Computed values

HSE gives NaBO2 in R-3c a theoretical energy band gap of 6.1 eV.
r²SCAN gives La2Mn2Si2N in C2/m (elements: La and Mn) a ΔE for the lowest-energy La↔Mn site swap of 4.30 eV.
revTPSS gives Y8OsSi7O28 in Cm an atomic volume of 13 Å³ per atom.
r2SCAN+rVV10 predicts that Ca3Al2P4 in C2/c has a formation energy per atom of -1.2 eV atom⁻¹.